Relaxed structures from a DFT study of Ga on Al's site next to a vacancy of O in Al2O3 (R-3c)

They can include metastable forms and reference structures, such as a clean host or a free molecule. Learned potentials proposed many of the starting structures, and made any amorphous part.

A periodic cell (Al75GaO113), relaxed in DD-r2SCAN (32.2% exact exchange):
189
Lattice="4.7188 10.8976 -4.2966 7.0782 -9.5354 -4.2966 -11.797 -1.3622 -4.2966" pbc="T T T"
O -0.72 -1.48 -11.81
O 1.635 0.107 -11.814
O -0.908 1.36 -11.813
Al -0.002 -0.002 -10.978
Al 0.003 -2.726 -10.501
Al -2.362 1.362 -10.507
Al 2.359 1.358 -10.503
O -1.654 -5.341 -9.671
O -3.806 -4.085 -9.666
O -1.629 -2.845 -9.655
O 3.081 -2.831 -9.676
O -3.996 -1.255 -9.661
O 0.727 -1.26 -9.663
O 5.443 -1.247 -9.668
O -1.44 -0.003 -9.661
O 3.274 0.002 -9.667
O -3.997 1.25 -9.663
O 0.725 1.246 -9.665
O 5.436 1.261 -9.671
O -1.637 2.832 -9.665
O 3.073 2.839 -9.67
O -3.805 4.088 -9.663
O 0.902 4.082 -9.667
O -1.638 5.339 -9.667
O 0.92 -4.109 -9.64
Al -0.05 -5.455 -8.861
Al -4.723 -5.45 -8.834
Al -2.359 -1.362 -8.83
Al 2.364 -1.352 -8.83
Al 7.082 -1.348 -8.837
Al -4.718 2.723 -8.841
Al -0.006 2.717 -8.832
Al 4.714 2.727 -8.825
Al -2.36 6.812 -8.835
Al -4.725 -8.175 -8.358
Al -2.367 -4.087 -8.354
Al 2.391 -4.061 -8.391
Al -4.717 -0.002 -8.359
Al -0.001 -0.005 -8.354
Al 4.723 0.005 -8.357
Al 9.437 0.005 -8.353
Al -2.356 4.085 -8.361
Al -4.717 8.172 -8.354
Al 2.345 4.085 -8.344
O -0.921 -9.536 -7.52
O -3.084 -8.285 -7.522
O -5.441 -6.699 -7.52
O -0.706 -6.686 -7.515
O -3.268 -5.45 -7.518
O -5.439 -4.196 -7.52
O -0.68 -4.232 -7.516
O 4.001 -4.19 -7.529
O -3.076 -2.621 -7.513
O 1.643 -2.632 -7.519
O 6.357 -2.608 -7.519
O -5.632 -1.362 -7.518
O -0.909 -1.374 -7.517
O 3.806 -1.363 -7.521
O 8.526 -1.36 -7.517
O -3.079 -0.114 -7.517
O 1.636 -0.119 -7.516
O 6.357 -0.105 -7.519
O -5.443 1.474 -7.517
O -0.721 1.467 -7.521
O 3.989 1.47 -7.52
O 8.73 1.459 -7.49
O -3.273 2.724 -7.521
O 1.442 2.718 -7.518
O 6.153 2.731 -7.518
O -5.442 3.976 -7.518
O -0.722 3.976 -7.52
O 3.976 3.977 -7.508
O 8.718 3.979 -7.515
O -7.796 5.553 -7.507
O -3.078 5.56 -7.521
O 1.629 5.562 -7.513
O -5.632 6.805 -7.511
O -0.914 6.815 -7.519
O -3.08 8.067 -7.518
Ga 2.183 -6.476 -7.043
Al -7.085 -6.816 -6.69
Al -2.379 -6.822 -6.679
Al -4.72 -2.723 -6.679
Al 0.011 -2.73 -6.679
Al 4.724 -2.726 -6.679
Al 9.432 -2.722 -6.687
Al -7.08 1.356 -6.688
Al -2.356 1.361 -6.682
Al 2.36 1.358 -6.681
Al 7.078 1.375 -6.692
Al -4.709 5.444 -6.701
Al 4.728 5.443 -6.69
Al -0.003 5.45 -6.681
Al -2.345 9.545 -6.682
Al 2.371 -9.452 -6.193
Al 4.707 -5.466 -6.199
Al -4.726 -5.448 -6.206
Al -7.08 -1.363 -6.209
Al -2.357 -1.364 -6.205
Al 2.366 -1.364 -6.202
Al 7.077 -1.357 -6.209
Al -9.447 2.717 -6.217
Al -4.714 2.723 -6.222
Al 0.004 2.723 -6.21
Al 4.721 2.725 -6.211
Al -2.353 6.82 -6.213
Al 2.361 6.811 -6.2
Al 7.078 6.804 -6.211
Al -0.074 -5.458 -6.131
O 5.641 -6.814 -5.37
O -1.682 -5.555 -5.358
O 7.803 -5.559 -5.37
O 3.093 -5.524 -5.361
O -8.718 -3.977 -5.368
O -4.004 -3.974 -5.368
O 0.725 -3.991 -5.386
O 5.441 -3.977 -5.373
O -6.167 -2.722 -5.372
O -1.444 -2.736 -5.374
O 3.274 -2.72 -5.367
O -8.716 -1.472 -5.371
O -3.995 -1.47 -5.371
O 0.723 -1.481 -5.371
O 5.442 -1.471 -5.37
O -6.359 0.114 -5.38
O -1.635 0.107 -5.371
O 3.083 0.109 -5.37
O -8.523 1.368 -5.367
O -3.806 1.368 -5.371
O 0.915 1.358 -5.371
O 5.632 1.362 -5.369
O -6.348 2.63 -5.357
O -1.627 2.611 -5.381
O 3.082 2.612 -5.369
O -3.985 4.198 -5.376
O 0.725 4.198 -5.373
O 5.439 4.198 -5.368
O -1.442 5.455 -5.375
O 3.274 5.45 -5.366
O 0.723 6.705 -5.368
O 5.441 6.701 -5.369
O 3.082 8.28 -5.367
O 0.913 9.546 -5.374
O 3.103 -8.096 -5.299
O 0.858 -6.783 -5.339
Al 4.713 -8.175 -4.528
Al -2.381 -4.075 -4.518
Al 2.362 -4.088 -4.525
Al -9.442 -0.004 -4.535
Al -4.721 0.003 -4.528
Al -0.001 -0.002 -4.533
Al 4.72 0 -4.535
Al -2.332 4.084 -4.537
Al 2.36 4.085 -4.539
Al 4.717 8.173 -4.534
Al 2.369 -6.824 -4.153
Al -4.726 -2.713 -4.054
Al -0.006 -2.723 -4.052
Al 4.719 -2.724 -4.058
Al -7.087 1.348 -4.062
Al -2.359 1.362 -4.055
Al 2.358 1.36 -4.06
Al 4.718 5.447 -4.064
Al 0.005 5.458 -4.057
O 1.642 -5.34 -3.227
O -0.915 -4.09 -3.225
O 3.808 -4.077 -3.212
O -3.085 -2.831 -3.221
O 1.632 -2.834 -3.224
O -0.729 -1.253 -3.222
O 3.996 -1.251 -3.221
O -5.442 -1.24 -3.229
O -3.274 0.012 -3.223
O 1.445 -0.004 -3.223
O -5.46 1.255 -3.24
O -0.72 1.251 -3.224
O 3.993 1.251 -3.223
O 1.637 2.833 -3.223
O -3.039 2.854 -3.246
O -0.9 4.095 -3.224
O 3.807 4.086 -3.218
O 1.64 5.339 -3.224
Al -2.373 -1.352 -2.378
Al 2.359 -1.365 -2.385
Al -0.004 2.725 -2.387
Al -0.002 -0.002 -1.908
O 0.914 -1.365 -1.071
O -1.628 -0.115 -1.067
O 0.726 1.471 -1.076

A periodic cell (Al75GaO113, charge -1, net moment 1 μB), relaxed in DD-r2SCAN (32.2% exact exchange):
189
Lattice="4.7188 10.8976 -4.2966 7.0782 -9.5354 -4.2966 -11.797 -1.3622 -4.2966" pbc="T T T"
O -0.738 -1.445 -11.831
O 1.643 0.12 -11.817
O -0.906 1.363 -11.809
Al 0.007 0.01 -10.974
Al -0.041 -2.679 -10.565
Al 2.369 1.35 -10.491
Al -2.363 1.363 -10.489
O 0.769 -4.068 -9.905
O 3.101 -2.783 -9.777
O -1.673 -5.327 -9.681
O -3.822 -4.084 -9.668
O -1.67 -2.818 -9.689
O -4.008 -1.252 -9.667
O 5.446 -1.253 -9.677
O 0.707 -1.246 -9.674
O -1.45 0.007 -9.663
O 3.269 -0.015 -9.662
O -4.004 1.25 -9.66
O 5.44 1.247 -9.664
O 0.725 1.259 -9.667
O -1.634 2.835 -9.659
O 3.088 2.835 -9.666
O -3.801 4.083 -9.668
O 0.916 4.085 -9.664
O -1.631 5.338 -9.664
Al -0.011 -5.335 -8.939
Al -4.717 -5.451 -8.825
Al 2.353 -1.493 -8.837
Al -2.366 -1.354 -8.834
Al 7.066 -1.368 -8.831
Al -4.725 2.733 -8.82
Al -0.002 2.723 -8.825
Al 4.721 2.712 -8.82
Al -2.366 6.808 -8.827
Al -4.709 -8.174 -8.351
Al -2.381 -4.074 -8.364
Al -4.726 0.003 -8.352
Al 0.017 -0.009 -8.356
Al 4.692 -0.021 -8.362
Al 9.427 -0.001 -8.363
Al 2.358 4.082 -8.351
Al -4.716 8.173 -8.356
Al -2.37 4.092 -8.34
Ga 2.119 -4.654 -7.845
O -7.869 5.584 -7.602
O -5.651 6.836 -7.572
O -3.062 8.085 -7.563
O -0.904 -9.519 -7.516
O -3.071 -8.275 -7.517
O -5.438 -6.704 -7.511
O -0.676 -6.667 -7.504
O -3.273 -5.45 -7.519
O 4.017 -4.25 -7.473
O -5.439 -4.198 -7.513
O -0.766 -4.178 -7.511
O -3.095 -2.607 -7.52
O 1.618 -2.604 -7.48
O 6.345 -2.621 -7.519
O -5.636 -1.361 -7.516
O -0.926 -1.357 -7.52
O 3.803 -1.384 -7.518
O 8.503 -1.358 -7.527
O -3.088 -0.109 -7.517
O 1.633 -0.113 -7.511
O 6.34 -0.114 -7.519
O -5.447 1.468 -7.513
O -0.719 1.468 -7.517
O 3.994 1.467 -7.516
O 8.713 1.466 -7.512
O -3.268 2.712 -7.525
O 1.447 2.722 -7.516
O 6.164 2.718 -7.505
O -5.43 3.971 -7.532
O -0.722 3.974 -7.516
O 3.994 3.971 -7.515
O 8.723 3.96 -7.49
O -3.086 5.556 -7.524
O 1.634 5.557 -7.519
O -0.909 6.807 -7.521
Al -7.073 -6.812 -6.669
Al -2.35 -6.808 -6.682
Al -4.724 -2.723 -6.679
Al -0.005 -2.721 -6.7
Al 4.698 -2.747 -6.69
Al 9.421 -2.718 -6.701
Al 2.355 1.348 -6.685
Al -7.079 1.369 -6.675
Al -2.359 1.363 -6.681
Al 7.073 1.353 -6.677
Al -0.005 5.447 -6.679
Al 4.716 5.445 -6.675
Al -2.366 9.53 -6.684
Al 2.422 -6.87 -6.61
Al -4.746 5.481 -6.567
Al 2.355 -9.559 -6.204
Al -4.718 -5.451 -6.203
Al -0.015 -5.473 -6.201
Al 4.749 -5.461 -6.186
Al -7.077 -1.358 -6.203
Al -2.36 -1.363 -6.209
Al 2.346 -1.38 -6.221
Al 7.06 -1.365 -6.21
Al -9.443 2.727 -6.211
Al -4.719 2.728 -6.209
Al -0.003 2.722 -6.203
Al 4.715 2.721 -6.2
Al -2.373 6.806 -6.218
Al 2.357 6.809 -6.207
Al 7.082 6.811 -6.193
O 5.654 -6.823 -5.352
O -1.64 -5.564 -5.364
O 7.806 -5.56 -5.365
O -8.713 -3.97 -5.383
O -3.992 -3.979 -5.371
O 0.739 -4.009 -5.388
O 5.453 -3.978 -5.354
O -6.159 -2.727 -5.377
O -1.444 -2.728 -5.369
O 3.273 -2.74 -5.362
O -8.713 -1.463 -5.376
O -3.994 -1.474 -5.369
O 0.716 -1.48 -5.354
O 5.434 -1.476 -5.367
O -6.353 0.116 -5.366
O -1.632 0.106 -5.369
O 3.079 0.102 -5.371
O -8.519 1.378 -5.363
O -3.802 1.353 -5.369
O 0.914 1.362 -5.367
O 5.625 1.358 -5.365
O -6.355 2.629 -5.36
O -1.635 2.613 -5.367
O 3.081 2.611 -5.367
O -4.003 4.147 -5.361
O 0.726 4.193 -5.373
O 5.437 4.193 -5.369
O -1.444 5.444 -5.367
O 3.269 5.442 -5.385
O 0.722 6.699 -5.371
O 5.438 6.699 -5.384
O 3.079 8.294 -5.392
O 0.911 9.528 -5.37
O 3.088 -8.092 -5.343
O 0.921 -6.816 -5.341
O 3.155 -5.586 -5.264
Al 4.724 8.178 -4.557
Al 4.732 -8.18 -4.516
Al -2.36 -4.087 -4.532
Al 2.373 -4.101 -4.51
Al -9.423 0.006 -4.527
Al -4.714 -0.001 -4.53
Al 0.007 -0.005 -4.533
Al 4.713 -0.006 -4.533
Al -2.389 4.099 -4.527
Al 2.361 4.09 -4.536
Al -4.722 -2.729 -4.059
Al 0.002 -2.723 -4.064
Al 4.721 -2.728 -4.058
Al -7.058 1.396 -4.052
Al -2.344 1.353 -4.061
Al 2.362 1.361 -4.061
Al -0.01 5.44 -4.06
Al 2.368 -6.813 -4.018
Al 4.727 5.468 -4.047
O 1.637 -5.342 -3.205
O -0.911 -4.09 -3.23
O 3.812 -4.08 -3.199
O -3.083 -2.838 -3.226
O 1.635 -2.841 -3.227
O -5.439 -1.257 -3.221
O -0.722 -1.254 -3.224
O 3.997 -1.251 -3.223
O -3.267 -0.01 -3.222
O 1.453 -0.001 -3.227
O -5.429 1.239 -3.208
O -0.706 1.243 -3.221
O 3.996 1.257 -3.219
O -3.016 2.786 -3.18
O 1.644 2.833 -3.22
O -0.891 4.079 -3.213
O 3.805 4.098 -3.218
O 1.627 5.335 -3.229
Al -2.355 -1.366 -2.39
Al 2.36 -1.363 -2.389
Al 0.009 2.719 -2.384
Al 0.003 0.004 -1.913
O 0.912 -1.353 -1.095
O -1.637 -0.107 -1.076
O 0.736 1.472 -1.072

A periodic cell (Al75GaO113, charge -1, net moment 1 μB), relaxed in r2SCAN:
189
Lattice="4.7594 10.9914 -4.332 7.1392 -9.6175 -4.332 -11.8986 -1.3739 -4.332" pbc="T T T"
O -0.745 -1.458 -11.928
O 1.657 0.122 -11.915
O -0.915 1.376 -11.907
Al 0.007 0.012 -11.066
Al -0.041 -2.7 -10.651
Al -2.384 1.375 -10.573
Al 2.389 1.361 -10.574
O 0.774 -4.105 -9.994
O 3.128 -2.807 -9.859
O -1.685 -5.373 -9.76
O -1.683 -2.843 -9.768
O 0.714 -1.256 -9.754
O 5.493 -1.265 -9.757
O -3.854 -4.119 -9.748
O -4.042 -1.263 -9.747
O -1.462 0.007 -9.743
O 3.297 -0.015 -9.741
O -4.039 1.26 -9.739
O 0.731 1.27 -9.747
O 5.487 1.256 -9.742
O -1.647 2.86 -9.74
O 3.114 2.859 -9.745
O -3.834 4.118 -9.748
O 0.925 4.121 -9.743
O -1.645 5.384 -9.745
Al -0.006 -5.379 -9.017
Al -4.758 -5.497 -8.9
Al 2.374 -1.507 -8.912
Al -2.386 -1.366 -8.908
Al 7.126 -1.38 -8.906
Al -0.002 2.747 -8.899
Al 4.76 2.731 -8.89
Al -4.765 2.757 -8.896
Al -2.387 6.867 -8.902
Al -4.75 -8.244 -8.418
Al -2.398 -4.11 -8.431
Al -4.766 0.002 -8.418
Al 0.018 -0.009 -8.421
Al 4.732 -0.022 -8.429
Al 9.508 -0.001 -8.43
Al -2.39 4.128 -8.407
Al 2.378 4.117 -8.416
Al -4.757 8.244 -8.423
Ga 2.133 -4.693 -7.912
O -7.939 5.632 -7.667
O -0.912 -9.601 -7.578
O -3.096 -8.345 -7.579
O -5.484 -6.762 -7.573
O -0.676 -6.723 -7.564
O -3.298 -5.497 -7.58
O -5.485 -4.234 -7.576
O -0.76 -4.219 -7.576
O -3.119 -2.632 -7.581
O 6.398 -2.645 -7.58
O -5.684 -1.373 -7.577
O -0.935 -1.368 -7.581
O 3.836 -1.396 -7.58
O 8.576 -1.37 -7.589
O -3.115 -0.111 -7.579
O 1.647 -0.107 -7.572
O 6.394 -0.116 -7.58
O -5.494 1.48 -7.574
O -0.725 1.481 -7.579
O 4.028 1.479 -7.577
O 8.788 1.479 -7.574
O -3.296 2.732 -7.591
O 1.459 2.746 -7.577
O 6.217 2.74 -7.564
O -5.477 4.004 -7.596
O -0.729 4.008 -7.578
O 4.027 4.004 -7.574
O 8.798 3.994 -7.553
O -3.112 5.605 -7.588
O 1.649 5.606 -7.581
O -5.7 6.895 -7.635
O -0.916 6.866 -7.583
O -3.088 8.155 -7.627
O 4.049 -4.29 -7.534
O 1.628 -2.609 -7.539
Al -0.004 -2.743 -6.757
Al 9.502 -2.741 -6.759
Al -7.134 -6.87 -6.726
Al -2.369 -6.867 -6.738
Al 2.437 -6.931 -6.666
Al 4.736 -2.77 -6.747
Al -4.764 -2.748 -6.737
Al -7.14 1.381 -6.732
Al -2.379 1.374 -6.738
Al 2.375 1.362 -6.741
Al 7.134 1.363 -6.734
Al -0.005 5.494 -6.735
Al 4.756 5.492 -6.731
Al -2.387 9.612 -6.741
Al -4.786 5.527 -6.621
Al 2.375 -9.642 -6.253
Al -4.758 -5.498 -6.252
Al -7.138 -1.37 -6.252
Al -2.379 -1.375 -6.258
Al 2.364 -1.388 -6.27
Al 7.12 -1.378 -6.258
Al -4.758 2.749 -6.262
Al -0.004 2.746 -6.251
Al -9.524 2.751 -6.26
Al -2.393 6.865 -6.268
Al 2.377 6.868 -6.256
Al -0.011 -5.525 -6.243
Al 4.787 -5.509 -6.236
Al 4.756 2.744 -6.247
Al 7.142 6.869 -6.242
O 3.114 -8.162 -5.387
O 0.926 -6.88 -5.375
O 5.701 -6.881 -5.396
O -1.653 -5.612 -5.408
O 7.873 -5.607 -5.409
O -8.789 -4.004 -5.428
O -4.026 -4.013 -5.416
O 0.747 -4.043 -5.432
O 5.499 -4.013 -5.398
O -6.211 -2.75 -5.421
O -1.455 -2.753 -5.415
O 3.301 -2.762 -5.406
O -8.789 -1.476 -5.421
O -4.028 -1.488 -5.413
O 0.721 -1.491 -5.394
O 5.481 -1.489 -5.41
O -6.407 0.118 -5.41
O -1.646 0.107 -5.413
O 3.106 0.104 -5.414
O -8.591 1.391 -5.406
O -3.835 1.363 -5.414
O 0.922 1.375 -5.409
O 5.673 1.369 -5.408
O -1.649 2.634 -5.411
O 3.108 2.634 -5.41
O -6.406 2.653 -5.401
O -4.028 4.179 -5.421
O 0.732 4.229 -5.417
O 5.484 4.229 -5.413
O -1.457 5.491 -5.41
O 3.297 5.489 -5.429
O 0.728 6.756 -5.415
O 5.485 6.756 -5.428
O 3.105 8.366 -5.436
O 0.919 9.61 -5.414
O 3.177 -5.633 -5.311
Al 4.772 -8.25 -4.556
Al -2.38 -4.122 -4.571
Al 2.393 -4.135 -4.55
Al -9.504 0.006 -4.566
Al -4.755 -0.002 -4.57
Al 0.006 -0.003 -4.571
Al 4.753 -0.006 -4.572
Al -2.413 4.135 -4.569
Al 2.381 4.126 -4.575
Al 4.765 8.248 -4.597
Al -4.762 -2.753 -4.09
Al 4.762 -2.751 -4.09
Al 0.001 -2.745 -4.095
Al -7.118 1.408 -4.083
Al -2.366 1.366 -4.093
Al 2.383 1.373 -4.092
Al -0.011 5.486 -4.091
Al 4.768 5.515 -4.078
Al 2.386 -6.873 -4.048
O -0.919 -4.125 -3.257
O -3.109 -2.863 -3.253
O 1.65 -2.865 -3.253
O 1.465 0 -3.252
O 1.641 5.381 -3.255
O 1.651 -5.388 -3.231
O 3.844 -4.115 -3.227
O -5.485 -1.269 -3.248
O -0.729 -1.264 -3.25
O 4.031 -1.261 -3.249
O -3.296 -0.01 -3.248
O -5.477 1.245 -3.234
O -0.714 1.254 -3.247
O 4.03 1.267 -3.244
O -3.049 2.813 -3.209
O 1.659 2.858 -3.245
O -0.901 4.113 -3.24
O 3.838 4.133 -3.244
Al -2.375 -1.378 -2.411
Al 2.38 -1.374 -2.41
Al 0.009 2.743 -2.406
Al 0.003 0.005 -1.926
O 0.92 -1.364 -1.104
O -1.651 -0.107 -1.084
O 0.742 1.486 -1.08
